First-principles data

Formula	Symmetry	Case	Method	E_vac − E_F [eV]	measured
(111)-oriented SnMnFe2 surface	P4/mmm	-	r2SCAN meta-GGA	4.43	-
Zr2Ru3In2	I4/mmm	(001) surface	r2SCAN meta-GGA	3.47	-
(0001)-oriented Tl2Zr2Hf2C3 surface	P-3m1	-	r2SCAN meta-GGA	4.36	-
(0001)-oriented Zr5Hf2N8 surface	R-3m	-	r2SCAN meta-GGA	5.63	-
LiPt2Al	I4/mmm	(213) surface	r2SCAN+rVV10	4.26	-
(10-14)-oriented HfBaP2 surface	R-3m	-	r2SCAN meta-GGA	3.39	-
CuMnS2	Pnma	(001) surface	r2SCAN meta-GGA	5.45	-
(101)-oriented tetragonal Pt2Si surface	-	-	r2SCAN meta-GGA	4.96	Pt2Si (I4/mmm): work function 5.6 eV (approximate mid-value of reported values)
(110)-oriented CsCl-type RuSi surface	-	-	r2SCAN meta-GGA	4.97	-
(0001)-oriented PbTi2B2 surface	P-6m2	-	GGA-PBEsol	4.62	-
CoPd	Cmcm	(021) surface	RPBE	4.32	-
(0001)-oriented IrRe4N surface	P-6m2	-	r2SCAN meta-GGA	5.78	-
(10-10)-oriented SnCu3 surface	P6_3/mmc	-	r2SCAN meta-GGA	4.49	-
(011)-oriented Pd2GeSi surface	P2_1/m	-	r2SCAN meta-GGA	4.72	-
(10-12)-oriented GeSiTe3 surface	P-31m	-	r2SCAN+rVV10	4.84	-
(110)-oriented pyrite IrSe2 surface	-	-	r2SCAN meta-GGA	5.08	-